| Formula | Space group | System | Method | Remark | Result |
|---|---|---|---|---|---|
| LuNi<sub>4</sub>Sn | F-43m | cell and coordinates from the r²SCAN meta-GGA | LAK + Boltzmann transport with a constant mean free path | not checked against measurements | transverse orbital magnetoresistance Δρ/ρ (averaged over three axes, with field times mean free path at 100 T nm) 2.2 %; transverse orbital magnetoresistance Δρ/ρ (averaged over three axes, with field times mean free path at 1000 T nm) 43 %; longitudinal orbital magnetoresistance Δρ/ρ (averaged over three axes, with field times mean free path at 100 T nm) 1.0 %; longitudinal orbital magnetoresistance Δρ/ρ (averaged over three axes, with field times mean free path at 1000 T nm) 17 % |
| two-atom system of uncharged Xe and Ba in free space | - | state: lowest found, energy reference: free atoms | scalar-relativistic LDA | not checked against measurements | interaction energy (0.8 Å apart) 808.4 eV; interaction energy (0.9 Å apart) 525.6 eV; interaction energy (1 Å apart) 350.5 eV; interaction energy (1.1 Å apart) 242.6 eV; interaction energy (1.2 Å apart) 172.8 eV; interaction energy (1.3 Å apart) 125.3 eV |
| the gas-phase dissociation Sb(CF3)Cl2 → Sb(CF3)Cl + Cl | - | - | CCSD(T)//ωB97X-D3(BJ) | not checked against measurements | bond dissociation energy at 0 K 3.33 eV |
| CH<sub>3</sub>C(C)CHC(CH<sub>3</sub>)CHO* + O* -> CH<sub>3</sub>C(C)CHC(CH<sub>3</sub>)CO* + OH* on Ru (0001) | - | - | rev-vdW-DF2 | a lower path, on which other bonds change too, may exist | C-H distance in the transition state (breaking bond) 1.58 Å; H-O distance in the transition state (forming bond) 1.40 Å; magnitude of the transition state's imaginary frequency (rigid slab) 1522 cm-1; net Bader charge on the adsorbate in the transition state -1.79 e; zero-point correction to the forward barrier -0.21 eV |
| Cl-loss channel forming GaCl(PH<sub>3</sub>)⁻ in DEA to gaseous GaCl<sub>2</sub>(PH<sub>3</sub>) | - | - | ωB97M-V//ωB97X-D3(BJ) | not checked against measurements | thermochemical threshold energy at 0 K 2.10 eV |
| anatase-phase TiO<sub>2</sub> with 1 Ti replaced by Sc and 1 O replaced by F in a cell of 8 formula units | - | lowest arrangement found, stress-free, space group Cmm2, the ideal anatase cell's axes a ≤ b | r²SCAN+rVV10 | this method missed its lab check | soft-mode frequency along a 71 cm-1; soft-mode frequency along b 128 cm-1; soft-mode frequency along c 354 cm-1; soft-mode share of the ionic permittivity along a 0.11; soft-mode share of the ionic permittivity along b 0.11; soft-mode share of the ionic permittivity along c 0.57 |
| unsupported (110) nanosheet comprising 6 cationic layers of t-Hf<sub>0.5</sub>Zr<sub>0.5</sub>O<sub>2</sub> (P42/nmc) | - | hkl for a 3.6 × 3.6 × 5.2 Å cell, Hf/Zr planes alternating, 2 × (O → NH) per face per 26 Å² | r²SCAN+rVV10 | not checked against measurements; it may have no barrier to the lower form; only metastable | change from the bulk in the spacing between cation layers 1 and 2 (counted from the surface, mean of both faces) -4.2 %; change from the bulk in the spacing between cation layers 2 and 3 (counted from the surface, mean of both faces) 1.2 %; change from the bulk in the spacing between cation layers 3 and 4 (counted from the surface, mean of both faces) 0.5 % |
| the gas-phase reaction MoO2F → MoOF + O | - | - | PBE0-D3(BJ) | not checked against measurements | reaction enthalpy at 298 K 589.5 kJ/mol; reaction entropy at 298 K and 1 bar 141 J/(mol K) |
| VOCl<sub>3</sub> adsorbed on the α-cristobalite SiO<sub>2</sub> (101) surface (4.9 single silanols nm⁻²) | - | molecular adsorbate, areal density 0.61 nm⁻² | HSE06-D3//r²SCAN+rVV10 | the same calculation in r2SCAN+rVV10 missed its lab check | adsorption energy (negative if bound) -0.56 eV |
| Si-O bond breaking by HF(aq) plus H<sub>3</sub>O⁺(aq) in SiO<sub>2</sub> modeled as a Si(OSiH<sub>3</sub>)<sub>2</sub>F-OSiH<sub>3</sub> cluster | - | 3 extra explicit H2O, [preassociated etchant] = 1 M, associative mechanism | DLPNO-CCSD(T)/CBS//B3LYP-D4 plus ωB97M-V/SMD solvation | this method missed its lab check; in ωB97M-V/SMD it lies below a neighboring minimum, so is no barrier from that side | Gibbs energy of the third transition state relative to the separated reactants (Si-O breaks, 25 °C) 51.4 kJ/mol |
| gas-phase reaction AsH3 + H2O → AsH2(OH) + H2 | - | - | r²SCAN-D4//PBE0-D3(BJ) | not checked against measurements; the barrier from the reactants' complex may be much higher | activation enthalpy at 298 K (one step, from separated reactants) 227.1 kJ/mol |
| InGaZnO<sub>4</sub> | P2/m | mercury-on-gallium substitution, ordered cations, spin moment of 1 μB in the 0 charge state and 0 μB in the -1 charge state | DFT (r2SCAN) | from an extrapolated curve; such values missed their lab check | relaxation energy (charge 0, from the geometry of charge -1) 0.57 eV; Huang Rhys factor (charge 0, from the geometry of charge -1) 14 |
| a Si dangling bond (backed by two N and one O) near the interface of Si2N2O on Si(001) | - | 3.4 Å into the amorphous Si2N2O from interface 2, total charge +1, reaction: Si-H + H on an anion → bare Si + H2 | r²SCAN + harmonic transition-state theory | one path at one site in one model; the bonds that change differ from those named; only H's modes are counted, with one too many at the saddle; no tunnelling; not checked against measurements | kinetic isotope effect on the reverse rate, hydrogen over deuterium (at 125 °C) 1.3; kinetic isotope effect on the reverse rate, hydrogen over deuterium (at 400 °C) 1.3 |
| non-crystalline Si<sub>3</sub>N<sub>4</sub> with 4.3 surface NH<sub>2</sub> and 4.3 surface NH per square nanometer | - | reaction N-H* + MoO2Br2 → N-MoO2Br* + HBr at a full inhibitor layer of acetic acid (bound by AcOH + NH2* → C2H3O2* + NH3; 4.3 per nm²), less one molecule per cell,, cell footprint 1.16 nm² | r²SCAN+rVV10 | one patch of a glass that a learned potential made; the slab has a lower form | Bader charge of the reacting N atom at the transition state -1.97 e; Bader charge of the reacting H atom at the transition state 0.29 e; Bader charge of the reacting Mo atom at the transition state 2.51 e; Bader charge of the reacting Br atom at the transition state -0.38 e |
| SiCH3 adsorbed on Ni/Si-terminated NiSi(111) | - | - | rev-vdW-DF2 | this method missed its lab check | formation energy (against CH4(g), SiH4(g) and H2(g)) -0.88 eV |
| amorphous In-Zn oxide (In:Zn = 1:3) | - | O atom (bonded to 1 In and 3 Zn; 2.71 Å from the defect) at interstitial H (charge -1; as H on metal; nearest metals Zn at 1.6 Å, Zn at 1.7 Å, In at 2.7 Å, Zn at 2.7 Å and In at 2.8 Å) | HSE06 on r²SCAN geometries | such values missed their lab check; a learned potential made the glass; usually not the lowest form at this charge | quadrupole coupling C_Q of ¹⁷O 2.56 MHz |